GGA-PBEsol predicts that Ru3 W1 [Imm2, orthorhombic] has a volume of 13.9 Å³ per atom.